{"compound": "Cs2Se3", "space_group": "Cmc21", "method": "revTPSS", "electron effective mass [m_e]": 0.54}
{"compound": "Ir2FeMnLaAs12", "space_group": "P-1, #2", "method": "r²SCAN", "remark": "doubtful", "electron effective mass [m_e]": 0.46}
{"compound": "Pb2CaWO6", "space_group": "I4/m", "method": "GGA-PBEsol", "remark": "doubtful", "electron effective mass [m_e]": 0.81}
{"compound": "CaZrO3 (calcium zirconium oxide)", "space_group": "P3m1, #156", "method": "LAK", "remark": "doubtful", "electron effective mass [m_e]": 1.24}
{"compound": "MgGeO3 (magnesium metagermanate)", "space_group": "C2/m, #12", "method": "TPSS", "electron effective mass [m_e]": 0.34}
{"compound": "Al2Ga4InScN8", "space_group": "I-4m2, #119", "method": "GGA-PBE", "electron effective mass [m_e]": 0.19}
{"compound": "alpha-cristobalite germanium oxide", "space_group": "P41212, #92", "method": "GGA-PBEsol", "electron effective mass [m_e]": 0.45}
{"compound": "ε-molybdic oxide", "system": "isolated sheet, 2 layers", "method": "rev-vdW-DF2", "electron effective mass [m_e]": 0.61}